According to DFT (r2SCAN), SrZrF6 in Fm-3m (remark: doubtful) has a CBM effective mass of 3.52 mₑ.
At the WC level, Cs2MnF2Br4 in I4/mmm, tetragonal shows a CBM effective mass of 0.83 mₑ.
According to DFT (PBEsol), Cs3RhF6 in C2/m (+2% uniaxial strain along [010]) (remark: doubtful) has a CBM effective mass of 2.18 mₑ.
At the DFT (r2SCAN) level, In3Ga4P6As in R3m shows a CBM effective mass of 0.11 mₑ.